r²SCAN run on GaSc [Pm-3m] finished: magnetic moment per atom = 0.00 μB/atom
PBEsol run on CdI2-type iridium ditelluride finished: magnetic moment per atom = 0.00 μB/atom
r²SCAN run on SrPdAs [P63/mmc] finished: magnetic moment per atom = 0.00 μB/atom
r²SCAN+rVV10 run on Mg2NiPtSb2 [P-4m2] finished: magnetic moment per atom = 0.00 μB/atom
r²SCAN+rVV10 run on Hf(SO4)2·4H2O [Fddd] finished: magnetic moment per atom = 0.00 μB/atom
r²SCAN run on Pb2VO8Se2Cl [P21] finished: magnetic moment per atom = 0.00 μB/atom
r²SCAN run on TlRbTe3 [Imm2] finished: magnetic moment per atom = 0.00 μB/atom
r²SCAN+rVV10 run on ZnSrAsP [P21/m] finished: magnetic moment per atom = 0.00 μB/atom